Calculated properties

1. Zn4V2O9 [P21, no. 4], Na replacing Zn (Na_{Zn}): the study of a defect in HSE06 (on r2SCAN's structures) donor level below the CBM (HSE06) 3.44 eV, HSE06 defect acceptor level above the VBM 0.62 eV, deepest defect level from the nearest band edge (HSE06) 0.62 eV
2. arsenolite (As4O6), Tc replacing As (TcAs): the study of a defect in HSE06 (with r2SCAN+rVV10's lattice and size correction) donor level below the CBM (HSE06) 3.08 eV, HSE06 defect acceptor level above the VBM 4.67 eV, deepest defect level from the nearest band edge (HSE06) 2.34 eV
3. Er4Zr3O12 [P-1], Mo on Zr's site: the study of a defect in HSE06 (with r2SCAN's lattice and size correction) (remark: 4f levels left out) donor level below the CBM (HSE06) 2.75 eV, HSE06 defect acceptor level above the VBM 3.92 eV, deepest defect level from the nearest band edge (HSE06) 2.75 eV
4. Bi4Te3Se3 [R3m, no. 160], F replacing Se (FSe): a hydrogen-like model (on r2SCAN+rVV10's band mass) (remark: a hydrogen-like estimate) donor level below the CBM (HSE06) 0.00 eV, deepest defect level from the nearest band edge (HSE06) 0.00 eV
5. Hg3CdSe4 [Pmn21, no. 31], H interstitial (H_{i}): a hydrogen-like model (on r2SCAN's band mass) (remark: a hydrogen-like estimate) donor level below the CBM (HSE06) 0.00 eV, deepest defect level from the nearest band edge (HSE06) 0.00 eV
6. Ba2Nb2O7 [C2/m, no. 12], Cl replacing O (ClO): the study of a defect in HSE06 (with r2SCAN's lattice and size correction) donor level below the CBM (HSE06) 2.00 eV, HSE06 defect acceptor level above the VBM 4.94 eV, deepest defect level from the nearest band edge (HSE06) 2.00 eV
7. SmOF [R-3m, no. 166], I replacing O (IO): the study of a defect in HSE06 (with r2SCAN's lattice and size correction) (remark: 4f levels left out) donor level below the CBM (HSE06) 1.09 eV, HSE06 defect acceptor level above the VBM 5.51 eV, deepest defect level from the nearest band edge (HSE06) 1.09 eV
8. Ge3N4 [P31c, no. 159], Ga replacing Ge (GaGe): the study of a defect in HSE06 (with r2SCAN's lattice and size correction) donor level below the CBM (HSE06) 3.81 eV, HSE06 defect acceptor level above the VBM 0.80 eV, deepest defect level from the nearest band edge (HSE06) 0.80 eV
9. Ca2Bi10O17 [P1, no. 1], Ti replacing Bi (TiBi): the study of a defect in HSE06 (with r2SCAN+rVV10's lattice and size correction) donor level below the CBM (HSE06) 1.08 eV, HSE06 defect acceptor level above the VBM 2.53 eV, deepest defect level from the nearest band edge (HSE06) 1.08 eV
10. Cd3Te2Se [Cc, no. 9], Mo replacing Cd (MoCd): the study of a defect in HSE06 (with r2SCAN+rVV10's lattice and size correction) donor level below the CBM (HSE06) 0.39 eV, deepest defect level from the nearest band edge (HSE06) 0.43 eV
11. Hf3ZrO8 [P1, no. 1], F replacing O (FO): the study of a defect in HSE06 (with r2SCAN's lattice and size correction) donor level below the CBM (HSE06) 0.50 eV, HSE06 defect acceptor level above the VBM 5.55 eV, deepest defect level from the nearest band edge (HSE06) 0.50 eV
12. SrNb2O6 [P21/c], interstitial Ni: the study of a defect in HSE06 (with r2SCAN's lattice and size correction) donor level below the CBM (HSE06) 0.26 eV, deepest defect level from the nearest band edge (HSE06) 1.25 eV
13. Mg5CdS6 [C2/m], Bi on Mg's site: a hydrogen-like model (on r2SCAN's band mass) (remark: a hydrogen-like estimate) donor level below the CBM (HSE06) 0.02 eV, deepest defect level from the nearest band edge (HSE06) 0.02 eV
14. MgZnO2 [P3m1, no. 156], Ni replacing Zn (NiZn): the study of a defect in HSE06 (with r2SCAN's lattice and size correction) donor level below the CBM (HSE06) 2.36 eV, deepest defect level from the nearest band edge (HSE06) 1.18 eV
15. CuHg2InSe4 [Cm, no. 8], In on the Cu site (InCu): a hydrogen-like model (on r2SCAN+rVV10's band mass) (remark: a hydrogen-like estimate) donor level below the CBM (HSE06) 0.01 eV, deepest defect level from the nearest band edge (HSE06) 0.03 eV
16. BeZnSi2P4 [I-4, no. 82], Co interstitial (Co_{i}): the study of a defect in HSE06 (with r2SCAN's lattice and size correction) donor level below the CBM (HSE06) 0.76 eV, deepest defect level from the nearest band edge (HSE06) 0.76 eV